Relaxed structures from a DFT study of C substituting for Si at the coincidence interface of tetragonal MoSi2(110) with N-terminated wurtzite AlN(000-1)

They can include metastable forms and reference structures, such as a clean host or a free molecule. Learned potentials proposed many of the starting structures, and made any amorphous part.

A periodic cell (Al36CMo27N36Si53), relaxed in r2SCAN with the first 30 atoms held:
153
Lattice="9.0347 0 0 4.4959 7.8367 0 1.1527 0.6486 26.192" pbc="T T T"
N 10.333 1.207 21.511
N 4.281 1.218 21.628
N 7.326 1.229 21.636
N 5.795 3.817 21.647
N 8.833 3.816 21.558
N 11.825 3.796 21.621
N 13.349 6.432 21.631
N 7.306 6.453 21.562
N 10.301 6.428 21.676
Al 10.304 2.911 22.219
Al 7.253 8.177 22.232
Al 4.296 2.95 22.343
Al 7.338 2.995 22.297
Al 8.756 5.531 22.294
Al 5.85 5.563 22.297
Al 11.84 5.551 22.33
Al 10.307 8.196 22.339
Al 13.354 8.193 22.272
Si 12.154 7.495 24.739
Mo 9.971 0.997 24.803
Si 7.702 2.291 24.816
Si 9.954 3.616 24.793
Mo 7.682 4.904 24.838
Si 5.426 6.222 24.814
Si 9.951 6.218 24.806
Si 7.698 7.517 24.796
Si 3.211 2.314 24.908
Si 5.39 3.575 24.898
Mo 12.213 4.898 24.947
Mo 5.437 1.001 24.951
Si 12.188 7.573 0.832
Si 0.877 1.024 0.891
Si 5.406 1.025 0.893
Mo 7.669 2.339 0.902
Si 5.418 3.652 0.894
Si 9.926 3.652 0.893
Si 3.132 4.947 0.89
Si 7.648 4.942 0.856
Mo 5.401 6.258 0.898
Mo 9.922 6.259 0.928
Si 7.664 7.562 0.894
Mo 3.149 2.335 0.965
Mo 4.283 0.417 3.194
Mo 8.796 0.415 3.175
Si 2.026 1.726 3.173
Si 6.55 1.729 3.166
Si 4.268 3.023 3.175
Si 8.776 3.025 3.171
Mo 6.533 4.337 3.178
Mo 11.047 4.332 3.189
Si 8.797 5.646 3.168
Si 4.279 5.651 3.155
Si 6.514 6.938 3.155
Si 11.027 6.94 3.153
Si 0.873 1.102 5.419
Si 5.399 1.091 5.448
Mo 3.148 2.409 5.449
Si 5.413 3.724 5.433
Si 3.123 5.014 5.409
Mo 5.389 6.332 5.437
Si 7.662 7.637 5.444
Si 12.162 7.651 5.433
Mo 7.657 2.413 5.459
Si 9.933 3.724 5.466
Si 7.631 5.015 5.462
Mo 9.907 6.325 5.451
Si 4.235 5.814 7.613
Mo 4.272 0.478 7.727
Mo 8.792 0.479 7.677
Si 2.026 1.784 7.685
Si 4.296 2.989 7.672
Si 8.775 3.117 7.731
Mo 6.502 4.413 7.71
Mo 11.059 4.398 7.705
Si 8.782 5.708 7.71
Si 6.504 7.01 7.731
Si 10.994 7.002 7.734
Si 6.547 1.813 7.781
Si 4.236 4.464 9.541
Si 9.876 1.24 9.89
Mo 7.755 2.459 9.939
Si 9.998 3.97 9.915
Si 12.102 7.638 9.883
Mo 3.143 2.362 10.022
Si 7.541 5.064 9.971
Mo 9.814 6.445 10.015
Mo 5.383 6.562 10.04
Si 7.687 7.612 9.979
Si 5.427 1.26 10.064
C 7.176 4.239 11.643
Mo 11.895 5.402 11.754
Mo 10.251 2.744 12.005
Mo 13.253 8.106 12.012
Si 2.256 0.453 12.092
Si 3.925 3.214 12.236
Si 9.025 4.958 12.174
Si 5.547 5.111 12.178
Si 10.785 7.656 12.188
Si 7.798 2.633 12.412
N 7.273 8.009 13.842
N 8.805 5.387 13.94
N 10.285 7.971 13.92
N 4.283 2.792 13.954
N 5.778 5.374 13.956
N 11.825 5.408 14.021
N 7.308 2.757 14.104
N 13.31 8.001 14.137
N 10.333 2.8 14.153
Al 4.286 1.031 14.533
Al 7.294 6.276 14.544
Al 10.32 6.244 14.632
Al 7.297 0.996 14.693
Al 1.279 1.058 14.659
Al 5.793 3.649 14.662
Al 2.778 3.703 14.674
Al 8.837 3.668 14.716
Al 4.265 6.263 14.656
N 4.306 1.093 16.446
N 1.298 1.086 16.546
N 5.796 3.704 16.525
N 4.291 6.304 16.547
N 7.297 6.32 16.451
N 10.306 6.32 16.519
N 7.29 1.087 16.563
N 2.805 3.718 16.555
N 8.799 3.72 16.573
Al 7.305 8.061 17.143
Al 4.294 2.829 17.181
Al 7.296 2.834 17.203
Al 10.328 2.843 17.17
Al 5.799 5.453 17.177
Al 8.798 5.47 17.18
Al 11.816 5.458 17.21
Al 10.284 8.059 17.197
Al 13.312 8.053 17.178
N 10.325 2.896 19.042
N 7.311 8.112 19.021
N 4.301 2.883 19.067
N 7.298 2.888 19.08
N 5.8 5.496 19.064
N 8.81 5.513 19.057
N 11.812 5.507 19.1
N 10.297 8.11 19.089
N 13.305 8.107 19.061
Al 1.294 1.15 19.647
Al 4.296 1.154 19.738
Al 7.314 1.154 19.744
Al 2.792 3.759 19.728
Al 5.797 3.763 19.744
Al 8.818 3.767 19.688
Al 4.295 6.378 19.74
Al 7.303 6.386 19.696
Al 10.305 6.377 19.773

A periodic cell (Al36CMo27N36Si53), relaxed in r2SCAN with the first 30 atoms held:
153
Lattice="9.0347 0 0 4.4959 7.8367 0 1.1527 0.6486 26.192" pbc="T T T"
N 10.333 1.207 21.511
N 4.281 1.218 21.628
N 7.326 1.229 21.636
N 5.795 3.817 21.647
N 8.833 3.816 21.558
N 11.825 3.796 21.621
N 13.349 6.432 21.631
N 7.306 6.453 21.562
N 10.301 6.428 21.676
Al 10.304 2.911 22.219
Al 7.253 8.177 22.232
Al 4.296 2.95 22.343
Al 7.338 2.995 22.297
Al 8.756 5.531 22.294
Al 5.85 5.563 22.297
Al 11.84 5.551 22.33
Al 10.307 8.196 22.339
Al 13.354 8.193 22.272
Si 12.154 7.495 24.739
Mo 9.971 0.997 24.803
Si 7.702 2.291 24.816
Si 9.954 3.616 24.793
Mo 7.682 4.904 24.838
Si 5.426 6.222 24.814
Si 9.951 6.218 24.806
Si 7.698 7.517 24.796
Si 3.211 2.314 24.908
Si 5.39 3.575 24.898
Mo 12.213 4.898 24.947
Mo 5.437 1.001 24.951
Si 12.2 7.498 0.832
Si 0.89 0.946 0.888
Si 5.416 0.95 0.893
Mo 7.679 2.264 0.899
Si 5.427 3.576 0.894
Si 9.939 3.577 0.89
Si 3.146 4.874 0.892
Si 7.657 4.867 0.855
Mo 5.409 6.182 0.901
Mo 9.929 6.185 0.925
Si 7.673 7.489 0.892
Mo 3.157 2.263 0.966
Si 11.05 6.792 3.149
Mo 4.301 0.268 3.192
Mo 8.818 0.265 3.173
Si 2.049 1.577 3.174
Si 6.568 1.578 3.151
Si 4.289 2.878 3.19
Si 8.798 2.873 3.158
Mo 6.552 4.186 3.177
Mo 11.069 4.188 3.188
Si 4.302 5.499 3.166
Si 8.816 5.5 3.151
Si 6.532 6.787 3.168
Si 0.916 0.867 5.432
Si 5.42 0.881 5.441
Mo 7.692 2.187 5.436
Si 9.957 3.507 5.408
Si 7.671 4.797 5.429
Mo 9.934 6.111 5.442
Si 7.684 7.427 5.449
Si 12.206 7.416 5.415
Mo 3.175 2.194 5.453
Si 5.453 3.506 5.462
Si 3.148 4.797 5.463
Mo 5.425 6.107 5.456
Si 8.847 2.706 7.612
Mo 4.315 0.204 7.726
Mo 8.829 0.203 7.674
Si 2.089 1.518 7.731
Si 6.578 1.508 7.732
Si 4.303 2.811 7.708
Mo 6.581 4.107 7.707
Mo 11.059 4.121 7.699
Si 4.306 5.403 7.727
Si 8.789 5.529 7.669
Si 11.056 6.735 7.682
Si 6.537 6.707 7.776
Si 8.844 4.056 9.543
Si 0.983 0.882 9.873
Si 3.086 4.55 9.908
Mo 5.331 6.059 9.931
Si 12.242 7.28 9.888
Si 5.401 0.9 9.998
Mo 7.706 1.958 10.035
Mo 3.274 2.074 10.015
Si 5.548 3.449 9.965
Mo 9.94 6.152 10.014
Si 7.66 7.253 10.059
C 5.921 4.267 11.642
Mo 10.219 3.11 11.752
Mo 8.869 0.415 12.004
Mo 11.872 5.774 11.995
Si 10.835 8.053 12.117
Si 2.318 0.84 12.161
Si 7.543 3.397 12.197
Si 4.07 3.553 12.155
Si 9.206 5.319 12.257
Si 5.289 5.876 12.394
N 2.806 0.53 13.899
N 5.82 0.5 13.868
N 4.293 3.125 13.921
N 7.304 3.137 13.979
N 10.303 3.1 14.025
N 8.819 5.726 13.973
N 8.813 0.501 14.136
N 11.804 5.717 14.145
N 5.771 5.756 14.084
Al 4.32 1.38 14.533
Al 7.31 1.38 14.637
Al 2.757 3.968 14.639
Al 5.788 3.98 14.639
Al 7.311 6.622 14.593
Al 1.278 1.385 14.65
Al 8.836 3.961 14.676
Al 10.32 6.608 14.661
Al 4.236 6.615 14.751
N 4.318 1.325 16.446
N 1.301 1.319 16.539
N 7.293 1.334 16.523
N 2.796 3.927 16.538
N 5.798 3.934 16.513
N 8.805 3.939 16.544
N 7.308 6.551 16.483
N 10.302 6.565 16.541
N 4.285 6.545 16.606
Al 2.817 0.451 17.145
Al 5.8 0.457 17.2
Al 8.813 0.457 17.184
Al 4.296 3.05 17.172
Al 7.296 3.062 17.193
Al 10.328 3.058 17.174
Al 5.802 5.672 17.184
Al 8.805 5.682 17.185
Al 11.807 5.664 17.209
N 10.325 3.017 19.044
N 7.312 8.235 19.022
N 4.301 3.005 19.061
N 7.299 3.012 19.072
N 5.8 5.615 19.068
N 8.813 5.63 19.061
N 11.81 5.622 19.101
N 10.303 8.237 19.09
N 13.303 8.237 19.064
Al 10.331 1.264 19.65
Al 4.298 1.268 19.738
Al 7.316 1.271 19.748
Al 5.796 3.875 19.743
Al 8.819 3.879 19.692
Al 11.827 3.869 19.73
Al 7.305 6.497 19.695
Al 13.328 6.491 19.735
Al 10.307 6.489 19.772

A periodic cell (Al36CMo27N36Si53), relaxed in r2SCAN with the first 30 atoms held:
153
Lattice="9.0347 0 0 4.4959 7.8367 0 1.1527 0.6486 26.192" pbc="T T T"
N 10.333 1.207 21.511
N 4.281 1.218 21.628
N 7.326 1.229 21.636
N 5.795 3.817 21.647
N 8.833 3.816 21.558
N 11.825 3.796 21.621
N 13.349 6.432 21.631
N 7.306 6.453 21.562
N 10.301 6.428 21.676
Al 10.304 2.911 22.219
Al 7.253 8.177 22.232
Al 4.296 2.95 22.343
Al 7.338 2.995 22.297
Al 8.756 5.531 22.294
Al 5.85 5.563 22.297
Al 11.84 5.551 22.33
Al 10.307 8.196 22.339
Al 13.354 8.193 22.272
Si 12.154 7.495 24.739
Mo 9.971 0.997 24.803
Si 7.702 2.291 24.816
Si 9.954 3.616 24.793
Mo 7.682 4.904 24.838
Si 5.426 6.222 24.814
Si 9.951 6.218 24.806
Si 7.698 7.517 24.796
Si 3.211 2.314 24.908
Si 5.39 3.575 24.898
Mo 12.213 4.898 24.947
Mo 5.437 1.001 24.951
Si 12.193 7.535 0.834
Si 0.883 0.985 0.889
Si 5.411 0.987 0.893
Mo 7.673 2.301 0.897
Si 5.421 3.613 0.894
Si 9.931 3.613 0.891
Si 3.137 4.909 0.89
Si 7.653 4.904 0.854
Mo 5.404 6.218 0.895
Mo 9.925 6.221 0.925
Si 7.668 7.526 0.892
Mo 3.151 2.298 0.963
Si 11.036 6.863 3.15
Mo 4.29 0.342 3.193
Mo 8.803 0.34 3.165
Si 2.033 1.65 3.173
Si 6.559 1.652 3.166
Si 4.276 2.948 3.175
Si 8.785 2.947 3.166
Mo 6.541 4.259 3.171
Mo 11.054 4.256 3.189
Si 4.286 5.574 3.154
Si 8.804 5.569 3.158
Si 6.523 6.863 3.155
Si 0.889 0.991 5.431
Si 5.406 0.983 5.448
Mo 7.678 2.291 5.444
Si 5.429 3.614 5.423
Si 9.932 3.606 5.439
Si 3.131 4.901 5.433
Mo 5.406 6.23 5.41
Mo 9.92 6.208 5.449
Si 7.674 7.528 5.435
Si 12.18 7.531 5.418
Mo 3.157 2.307 5.456
Si 7.654 4.9 5.457
Si 4.311 5.595 7.607
Mo 4.288 0.33 7.738
Mo 8.808 0.321 7.673
Si 2.028 1.65 7.698
Si 6.548 1.655 7.723
Si 4.316 2.912 7.7
Mo 6.532 4.269 7.651
Mo 11.055 4.26 7.736
Si 8.788 5.554 7.725
Si 6.536 6.872 7.706
Si 11.031 6.865 7.687
Si 8.785 2.964 7.784
Si 3.537 4.668 9.646
Si 9.92 1.041 9.871
Mo 7.637 2.281 9.917
Si 7.683 4.869 9.928
Mo 5.39 6.178 9.893
Si 12.156 7.489 9.884
Si 5.423 1.029 10.043
Mo 3.166 2.233 9.982
Mo 9.86 6.246 9.993
Si 7.665 7.443 10.077
C 10.839 4.203 10.242
Si 5.568 3.574 10.421
Mo 10.353 2.907 11.859
Mo 11.789 5.618 11.891
Mo 8.814 0.346 12.021
Si 2.309 0.601 12.169
Si 9.315 5.165 12.237
Si 10.788 7.91 12.194
Si 7.89 2.661 12.304
Si 3.883 3.382 12.258
Si 5.228 5.833 12.279
N 2.815 0.357 13.909
N 8.815 5.544 13.941
N 5.788 5.566 13.95
N 10.291 8.162 13.94
N 4.292 2.973 13.96
N 7.323 2.951 13.972
N 10.345 2.944 14.102
N 11.813 5.568 14.118
N 13.329 8.172 14.179
Al 4.307 1.221 14.571
Al 5.813 3.824 14.597
Al 7.313 6.444 14.552
Al 1.296 1.223 14.68
Al 7.314 1.19 14.662
Al 2.769 3.845 14.698
Al 8.849 3.808 14.676
Al 4.258 6.44 14.713
Al 10.317 6.429 14.659
N 4.314 1.218 16.471
N 7.293 1.217 16.543
N 5.809 3.825 16.483
N 8.806 3.829 16.545
N 7.304 6.434 16.455
N 10.303 6.446 16.544
N 1.307 1.206 16.562
N 2.805 3.829 16.573
N 4.295 6.422 16.583
Al 4.308 2.95 17.178
Al 7.299 2.953 17.19
Al 10.33 2.953 17.18
Al 5.808 5.56 17.176
Al 8.802 5.574 17.18
Al 11.814 5.568 17.219
Al 7.313 8.172 17.15
Al 10.294 8.181 17.204
Al 13.313 8.176 17.179
N 10.325 2.958 19.049
N 7.314 8.171 19.027
N 4.308 2.948 19.066
N 7.3 2.952 19.07
N 5.803 5.554 19.063
N 8.812 5.57 19.058
N 11.813 5.567 19.107
N 10.303 8.174 19.094
N 13.305 8.171 19.062
Al 1.296 1.206 19.647
Al 4.3 1.213 19.737
Al 7.317 1.214 19.745
Al 2.795 3.815 19.729
Al 5.801 3.82 19.745
Al 8.819 3.824 19.691
Al 4.297 6.435 19.737
Al 7.306 6.44 19.697
Al 10.306 6.434 19.773

A periodic cell (Al36CMo27N36Si53), relaxed in r2SCAN with the first 30 atoms held:
153
Lattice="9.0347 0 0 4.4959 7.8367 0 1.1527 0.6486 26.192" pbc="T T T"
N 10.333 1.207 21.511
N 4.281 1.218 21.628
N 7.326 1.229 21.636
N 5.795 3.817 21.647
N 8.833 3.816 21.558
N 11.825 3.796 21.621
N 13.349 6.432 21.631
N 7.306 6.453 21.562
N 10.301 6.428 21.676
Al 10.304 2.911 22.219
Al 7.253 8.177 22.232
Al 4.296 2.95 22.343
Al 7.338 2.995 22.297
Al 8.756 5.531 22.294
Al 5.85 5.563 22.297
Al 11.84 5.551 22.33
Al 10.307 8.196 22.339
Al 13.354 8.193 22.272
Si 12.154 7.495 24.739
Mo 9.971 0.997 24.803
Si 7.702 2.291 24.816
Si 9.954 3.616 24.793
Mo 7.682 4.904 24.838
Si 5.426 6.222 24.814
Si 9.951 6.218 24.806
Si 7.698 7.517 24.796
Si 3.211 2.314 24.908
Si 5.39 3.575 24.898
Mo 12.213 4.898 24.947
Mo 5.437 1.001 24.951
Si 7.649 4.91 0.846
Si 12.189 7.539 0.827
Si 0.88 0.989 0.881
Si 5.408 0.992 0.883
Mo 7.67 2.305 0.882
Si 5.417 3.617 0.885
Si 9.928 3.617 0.88
Si 3.136 4.915 0.881
Mo 5.4 6.223 0.881
Mo 9.922 6.226 0.909
Si 7.661 7.529 0.884
Mo 3.147 2.302 0.952
Mo 8.797 0.346 3.145
Si 6.55 1.66 3.141
Si 8.781 2.956 3.138
Mo 6.533 4.269 3.147
Si 4.282 5.583 3.143
Si 8.795 5.58 3.139
Si 6.511 6.87 3.145
Si 11.03 6.874 3.135
Mo 4.282 0.348 3.162
Si 2.023 1.656 3.158
Si 4.269 2.957 3.161
Mo 11.048 4.267 3.156
Si 0.882 0.995 5.424
Si 5.395 0.997 5.41
Mo 3.139 2.324 5.411
Mo 7.669 2.307 5.387
Si 5.418 3.628 5.404
Si 9.922 3.618 5.392
Si 3.128 4.92 5.392
Si 7.643 4.92 5.421
Mo 5.392 6.237 5.405
Mo 9.909 6.215 5.408
Si 7.646 7.536 5.401
Si 12.174 7.541 5.407
Mo 4.305 0.376 7.59
Si 6.558 1.67 7.628
Mo 6.527 4.264 7.642
Si 4.281 5.582 7.646
Mo 8.78 0.349 7.674
Si 2.05 1.628 7.7
Si 4.284 2.956 7.667
Si 8.783 2.961 7.66
Mo 11.031 4.271 7.65
Si 8.747 5.631 7.712
Si 11.006 6.876 7.664
Si 6.537 6.896 7.774
Si 5.374 1.028 9.79
Si 9.839 3.762 9.801
Si 3.219 4.779 9.766
Si 1.02 0.934 9.89
Mo 3.257 2.276 9.911
Mo 7.681 2.335 9.882
Mo 5.331 6.155 9.891
Si 12.084 7.552 9.899
Si 5.468 3.562 10.024
Si 7.554 4.976 9.969
Mo 9.749 6.338 10.011
C 4.444 0.355 11.361
Mo 10.272 2.728 11.948
Mo 11.834 5.794 11.938
Mo 8.832 0.319 12.032
Si 2.687 0.59 12.186
Si 3.73 3.413 12.204
Si 9.402 5.096 12.233
Si 7.755 2.566 12.316
Si 5.335 5.859 12.291
Si 10.585 7.993 12.344
N 4.284 2.971 13.91
N 8.85 5.519 13.938
N 7.308 2.923 14.006
N 5.824 5.551 13.968
N 7.353 8.171 13.973
N 11.832 5.565 14.149
N 10.316 8.166 14.093
N 10.345 2.913 14.151
N 13.355 8.156 14.189
Al 4.321 1.242 14.636
Al 5.798 3.807 14.599
Al 7.356 6.416 14.579
Al 1.326 1.19 14.701
Al 7.355 1.177 14.727
Al 2.776 3.833 14.701
Al 8.845 3.786 14.675
Al 4.287 6.426 14.723
Al 10.333 6.405 14.706
N 4.324 1.222 16.518
N 5.811 3.812 16.489
N 7.324 6.42 16.478
N 1.322 1.189 16.583
N 7.319 1.207 16.59
N 2.816 3.821 16.58
N 8.811 3.82 16.551
N 4.311 6.413 16.596
N 10.314 6.433 16.58
Al 7.307 2.949 17.203
Al 10.337 2.942 17.178
Al 4.314 2.951 17.203
Al 5.822 5.548 17.184
Al 8.815 5.557 17.2
Al 11.829 5.558 17.23
Al 7.327 8.16 17.171
Al 10.308 8.173 17.225
Al 13.334 8.161 17.204
N 7.321 8.165 19.042
N 4.313 2.947 19.083
N 7.304 2.95 19.081
N 10.331 2.953 19.051
N 5.811 5.548 19.07
N 8.819 5.563 19.072
N 11.821 5.562 19.116
N 10.31 8.17 19.11
N 13.314 8.164 19.08
Al 1.305 1.203 19.651
Al 4.307 1.209 19.743
Al 7.324 1.21 19.748
Al 2.798 3.812 19.733
Al 8.825 3.817 19.694
Al 4.305 6.428 19.742
Al 7.313 6.433 19.701
Al 5.807 3.817 19.751
Al 10.313 6.429 19.777

A periodic cell (Al36CMo27N36Si53), relaxed in r2SCAN with the first 30 atoms held:
153
Lattice="9.0347 0 0 4.4959 7.8367 0 1.1527 0.6486 26.192" pbc="T T T"
N 10.333 1.207 21.511
N 4.281 1.218 21.628
N 7.326 1.229 21.636
N 5.795 3.817 21.647
N 8.833 3.816 21.558
N 11.825 3.796 21.621
N 13.349 6.432 21.631
N 7.306 6.453 21.562
N 10.301 6.428 21.676
Al 10.304 2.911 22.219
Al 7.253 8.177 22.232
Al 4.296 2.95 22.343
Al 7.338 2.995 22.297
Al 8.756 5.531 22.294
Al 5.85 5.563 22.297
Al 11.84 5.551 22.33
Al 10.307 8.196 22.339
Al 13.354 8.193 22.272
Si 12.154 7.495 24.739
Mo 9.971 0.997 24.803
Si 7.702 2.291 24.816
Si 9.954 3.616 24.793
Mo 7.682 4.904 24.838
Si 5.426 6.222 24.814
Si 9.951 6.218 24.806
Si 7.698 7.517 24.796
Si 3.211 2.314 24.908
Si 5.39 3.575 24.898
Mo 12.213 4.898 24.947
Mo 5.437 1.001 24.951
Si 7.658 4.902 0.848
Si 12.198 7.533 0.826
Si 0.889 0.982 0.883
Si 5.417 0.986 0.885
Mo 7.678 2.299 0.882
Si 5.425 3.61 0.884
Si 9.935 3.61 0.883
Si 3.145 4.908 0.88
Mo 5.409 6.217 0.881
Mo 9.931 6.22 0.91
Si 7.671 7.523 0.884
Mo 3.157 2.296 0.952
Mo 8.816 0.336 3.145
Si 6.569 1.648 3.142
Si 8.795 2.942 3.147
Mo 6.551 4.255 3.147
Si 4.296 5.569 3.135
Si 8.815 5.568 3.138
Si 6.53 6.858 3.144
Si 11.05 6.862 3.137
Mo 4.302 0.337 3.163
Si 2.045 1.644 3.158
Si 4.289 2.945 3.164
Mo 11.066 4.254 3.156
Si 0.903 0.979 5.409
Si 5.435 0.984 5.401
Mo 3.171 2.306 5.414
Mo 7.688 2.285 5.406
Si 5.439 3.603 5.426
Si 9.95 3.602 5.393
Si 3.157 4.904 5.391
Si 7.664 4.895 5.403
Mo 5.41 6.214 5.387
Mo 9.941 6.198 5.406
Si 7.686 7.523 5.411
Si 12.195 7.525 5.423
Mo 4.28 0.311 7.59
Si 8.799 2.939 7.647
Mo 6.555 4.256 7.645
Si 6.523 6.851 7.626
Mo 8.838 0.336 7.674
Si 2.073 1.643 7.669
Si 4.335 2.89 7.717
Mo 11.086 4.247 7.651
Si 4.297 5.559 7.659
Si 8.798 5.566 7.667
Si 11.03 6.892 7.696
Si 6.544 1.624 7.788
Si 9.854 3.75 9.768
Si 3.232 4.766 9.8
Si 7.711 7.49 9.783
Si 0.99 0.965 9.905
Mo 7.758 2.371 9.899
Mo 5.401 6.184 9.873
Mo 9.823 6.246 9.91
Si 12.048 7.598 9.885
Mo 3.319 2.176 10.034
Si 5.53 3.536 9.976
Si 7.615 4.957 10.015
C 4.163 0.318 11.355
Mo 10.297 2.727 11.927
Mo 8.788 0.346 12.033
Mo 11.856 5.8 11.956
Si 3.748 3.451 12.201
Si 9.409 5.118 12.234
Si 10.403 7.918 12.21
Si 2.499 0.499 12.312
Si 7.759 2.622 12.31
Si 5.351 5.926 12.296
N 4.252 2.991 13.911
N 8.816 5.534 13.935
N 7.276 2.952 13.989
N 5.798 5.579 13.983
N 10.233 8.181 14
N 10.313 2.927 14.142
N 7.27 8.184 14.063
N 11.803 5.584 14.156
N 13.288 8.183 14.19
Al 4.27 1.26 14.628
Al 5.765 3.831 14.596
Al 7.326 6.419 14.618
Al 1.249 1.217 14.74
Al 7.273 1.188 14.682
Al 8.817 3.803 14.677
Al 2.743 3.851 14.698
Al 4.255 6.449 14.722
Al 10.3 6.434 14.681
N 4.293 1.235 16.513
N 5.784 3.827 16.487
N 7.299 6.427 16.502
N 1.28 1.206 16.606
N 7.273 1.219 16.561
N 2.786 3.832 16.578
N 8.784 3.832 16.551
N 4.286 6.428 16.597
N 10.286 6.452 16.564
Al 4.288 2.964 17.2
Al 7.278 2.958 17.194
Al 10.31 2.959 17.189
Al 5.792 5.559 17.191
Al 8.795 5.569 17.203
Al 11.801 5.572 17.22
Al 7.295 8.174 17.172
Al 10.275 8.186 17.221
Al 13.289 8.176 17.203
N 7.304 8.173 19.043
N 4.297 2.954 19.08
N 7.289 2.955 19.075
N 10.316 2.962 19.057
N 5.794 5.554 19.074
N 8.806 5.569 19.074
N 11.805 5.569 19.111
N 10.292 8.177 19.107
N 13.292 8.172 19.079
Al 1.287 1.209 19.649
Al 4.291 1.216 19.742
Al 7.306 1.217 19.75
Al 2.784 3.82 19.733
Al 8.81 3.824 19.696
Al 4.288 6.435 19.742
Al 7.299 6.44 19.701
Al 5.792 3.823 19.751
Al 10.3 6.436 19.777

A periodic cell (Al36CMo27N36Si53), relaxed in r2SCAN with the first 30 atoms held:
153
Lattice="9.0347 0 0 4.4959 7.8367 0 1.1527 0.6486 26.192" pbc="T T T"
N 10.333 1.207 21.511
N 4.281 1.218 21.628
N 7.326 1.229 21.636
N 5.795 3.817 21.647
N 8.833 3.816 21.558
N 11.825 3.796 21.621
N 13.349 6.432 21.631
N 7.306 6.453 21.562
N 10.301 6.428 21.676
Al 10.304 2.911 22.219
Al 7.253 8.177 22.232
Al 4.296 2.95 22.343
Al 7.338 2.995 22.297
Al 8.756 5.531 22.294
Al 5.85 5.563 22.297
Al 11.84 5.551 22.33
Al 10.307 8.196 22.339
Al 13.354 8.193 22.272
Si 12.154 7.495 24.739
Mo 9.971 0.997 24.803
Si 7.702 2.291 24.816
Si 9.954 3.616 24.793
Mo 7.682 4.904 24.838
Si 5.426 6.222 24.814
Si 9.951 6.218 24.806
Si 7.698 7.517 24.796
Si 3.211 2.314 24.908
Si 5.39 3.575 24.898
Mo 12.213 4.898 24.947
Mo 5.437 1.001 24.951
Si 12.178 7.506 0.828
Si 0.87 0.956 0.888
Si 5.396 0.958 0.894
Mo 7.657 2.272 0.891
Si 5.406 3.584 0.89
Si 9.918 3.584 0.884
Si 3.125 4.883 0.891
Si 7.638 4.877 0.854
Mo 5.388 6.19 0.892
Mo 9.907 6.192 0.919
Si 7.651 7.498 0.887
Mo 3.135 2.27 0.959
Si 6.526 1.594 3.145
Si 4.262 5.519 3.149
Si 8.774 5.516 3.149
Mo 4.26 0.286 3.181
Mo 8.775 0.283 3.158
Si 2.007 1.594 3.167
Si 4.248 2.892 3.181
Si 8.757 2.891 3.152
Mo 6.512 4.204 3.164
Mo 11.029 4.203 3.175
Si 6.494 6.807 3.165
Si 11.008 6.809 3.151
Si 0.851 0.899 5.413
Si 5.36 0.899 5.423
Mo 3.111 2.215 5.449
Mo 7.623 2.215 5.407
Si 5.385 3.531 5.443
Si 9.891 3.527 5.406
Si 3.1 4.825 5.408
Si 7.606 4.822 5.435
Mo 5.369 6.131 5.419
Mo 9.87 6.128 5.431
Si 12.142 7.442 5.429
Si 7.627 7.444 5.458
Mo 8.717 0.201 7.604
Si 8.721 2.795 7.628
Mo 4.233 0.23 7.735
Si 1.957 1.524 7.726
Si 6.487 1.531 7.699
Si 4.244 2.813 7.718
Mo 11.001 4.149 7.677
Mo 6.485 4.153 7.685
Si 4.236 5.455 7.672
Si 8.72 5.478 7.718
Si 10.981 6.767 7.677
Si 6.442 6.795 7.757
Si 9.735 3.577 9.704
Mo 7.673 2.17 9.836
Si 3.143 4.649 9.838
Mo 5.349 6.001 9.902
Si 12.199 7.418 9.875
Mo 3.122 2.122 10.02
Si 5.397 3.44 10.042
Mo 9.891 6.101 9.985
Si 7.624 7.333 10.012
Si 5.366 0.943 10.124
Si 7.557 4.785 10.157
C 9.864 1.883 10.506
Mo 8.903 0.619 11.921
Mo 10.609 3.08 12.048
Mo 11.962 5.836 11.957
Si 2.38 0.65 12.182
Si 4.018 3.525 12.191
Si 10.852 8.098 12.177
Si 8.058 3.014 12.268
Si 9.385 5.24 12.294
Si 5.415 6.138 12.293
N 2.913 0.462 13.919
N 5.906 0.474 13.941
N 4.424 3.106 13.932
N 7.442 3.123 13.966
N 5.894 5.742 13.96
N 8.935 5.676 13.989
N 8.919 0.508 14.13
N 11.933 5.718 14.138
N 10.472 3.086 14.2
Al 4.404 1.358 14.558
Al 7.412 1.357 14.647
Al 5.918 3.978 14.581
Al 7.429 6.567 14.594
Al 1.391 1.344 14.688
Al 8.958 3.941 14.73
Al 2.917 3.986 14.706
Al 4.36 6.616 14.711
Al 10.432 6.576 14.674
N 4.383 1.313 16.466
N 7.366 1.32 16.535
N 5.884 3.927 16.476
N 7.384 6.526 16.482
N 1.379 1.294 16.57
N 2.895 3.932 16.586
N 8.881 3.924 16.581
N 4.372 6.535 16.582
N 10.38 6.544 16.555
Al 2.888 0.427 17.16
Al 5.869 0.442 17.201
Al 8.884 0.441 17.188
Al 4.386 3.041 17.18
Al 7.365 3.049 17.196
Al 10.413 3.044 17.18
Al 5.874 5.655 17.179
Al 8.88 5.667 17.2
Al 11.893 5.667 17.222
N 7.353 8.222 19.034
N 4.349 2.997 19.068
N 7.337 3.005 19.075
N 10.369 3.009 19.052
N 5.839 5.605 19.065
N 8.854 5.623 19.072
N 11.854 5.621 19.11
N 10.341 8.228 19.092
N 13.341 8.226 19.067
Al 1.334 1.256 19.649
Al 4.337 1.26 19.74
Al 7.351 1.263 19.747
Al 2.833 3.864 19.729
Al 5.836 3.868 19.747
Al 8.858 3.87 19.691
Al 4.333 6.485 19.739
Al 7.341 6.486 19.699
Al 10.345 6.484 19.775
